| Formula | Space group | Method | Remark | Largest atomic moment [μB] | Magnetisation [T] | Lead of parallel spins over the best other order [meV per magnetic atom] |
|---|---|---|---|---|---|---|
| trigonal EuAc$_{3}$O$_{4}$S$_{2}$ | P3m1 | r²SCAN | the magnetic order is undecided | 6.04 | 0.33 | 0.0 |